First-principles data

Q: What does r²SCAN+rVV10 give for triclinic SeF in P1?
A: The energy offset between the first and second valence bands is 0.41 eV.

Q: What does r²SCAN+rVV10 give for C12H16F6N2O4V2 in P-1?
A: The conduction-band effective mass along a is 13 m_0 and the electron effective mass along a direction 8° from [001] is 36 m_0.

Task: estimate the r²SCAN+U result for monoclinic Ca2CoWO6 in C2/m.
Answer: Co-projected spin moment magnitude from a calculation with spin-orbit coupling 2.60 μB

Task: estimate the r²SCAN+rVV10 result for monoclinic C5H3Br2Cl2HgN in P21/c.
Answer: C–H nearest-neighbor distance 1.08 Å, C–N nearest-neighbor distance 1.33 Å, C–C nearest-neighbor distance 1.39 Å, C–Cl nearest-neighbor distance 1.72 Å and Hg–Br nearest-neighbor distance 2.50 Å

Task: estimate the DFT (r2SCAN) result for hexagonal Sc2Fe3Ru in P63/mmc.
Answer: intraband plasma frequency 2.47 eV, v_F,rms 2.92 ×10⁵ m/s, electrical resistivity times electron MFP 27.7 ×10⁻¹⁶ Ω m², plasma frequency along the direction where it is lowest 2.45 eV, plasma frequency along the direction where it is highest 2.51 eV and ρ × λ (best axis) 26.0 ×10⁻¹⁶ Ω m²

Task: estimate the DFT (r2SCAN) result for Ni3Si in Pm-3m.
Answer: electron occupation of the 3d subshell per nickel atom 8.9, occupied Ni 3d band center relative to the Fermi level -2.19 eV, electron occupation of the 3p subshell per silicon atom 3.0 and occupied Si 3p band center relative to the Fermi level -5.14 eV

Q: What does DFT (r2SCAN) give for monoclinic Y2ON in C2/c?
A: The unscreened Drude plasma energy is 5.54 eV, the lowest bare plasma energy over all polarisations is 5.16 eV, the energy of the lowest plasmon mode is 2.68 eV, the width of the transparent region above the plasmon frequency is 1.03 eV, the −Re(ε)/Im(ε) at a wavelength of 633 nm is 5.8 and the solar absorptance of an opaque sample is 23 %.

Task: estimate the DFT (r2SCAN) result for pentlandite Co9S8.
Answer: magnetic moment per atom 0.0 μB/atom

Q: What does r²SCAN+U give for orthorhombic ScNpO3 in Pnma?
A: The electron occupation of the 3d subshell per scandium atom is 1.2, the scandium 3d band centre (filled states only, valence band top at zero) is -4.72 eV, the electron occupation of the 6d subshell per neptunium atom is 1.2, the neptunium 6d band centre (filled states only, valence band top at zero) is -4.76 eV, the electron occupation of the 5f subshell per neptunium atom is 4.2 and the neptunium 5f band centre (filled states only, valence band top at zero) is -0.26 eV.

Task: estimate the DFT (r2SCAN) result for monoclinic RbLiSO3·2H2O in Cm.
Answer: Bader partial charge averaged over Rb sites 0.90 e, Bader partial charge averaged over Li sites 0.90 e, Bader partial charge averaged over H sites 0.63 e, Bader partial charge averaged over S sites 2.59 e and Bader partial charge averaged over O sites -1.38 e

Q: What does r²SCAN+rVV10 give for triclinic C28H26N2Te2 in P-1?
A: The electron occupation of the 2p subshell per carbon atom is 2.9, the carbon 2p band centre (filled states only, valence band top at zero) is -5.19 eV, the electron occupation of the 1s subshell per hydrogen atom is 0.7, the hydrogen 1s band centre (filled states only, valence band top at zero) is -5.88 eV, the electron occupation of the 2p subshell per nitrogen atom is 3.2 and the nitrogen 2p band centre (filled states only, valence band top at zero) is -5.28 eV.

Task: estimate the r²SCAN+rVV10 shifted to the HSE06 gap result for monoclinic Cs8In2O7 in P21/c.
Answer: zero-frequency electronic refractive index 1.85, optical permittivity ε_opt 3.41, refractive index n (λ = 589 nm) 1.90, Δn(λ → ∞) 0.023, birefringence at 589 nm 0.029 and Abbe value 22